| Crystal | System | Method | Remark | Electric quadrupole coupling constant C_Q of the O-17 nucleus [MHz] |
|---|---|---|---|---|
| InGaZnO₄ (amorphous) | O atom (bonded to 1 In, 1 Ga and 2 Zn; 3.84 Å from the defect) at interstitial H (charge -1; as a hydroxyl; nearest metals Zn at 2.5 Å, Zn at 2.5 Å, Ga at 2.7 Å, In at 2.9 Å and Ga at 3.0 Å) | HSE06 on r²SCAN geometries | such values missed their lab check; a learned potential made the glass; it may ionize in a larger cell; metals trap two of the electrons, and in HSE06 such forms are almost never as stable as charge +1 | -2.53 |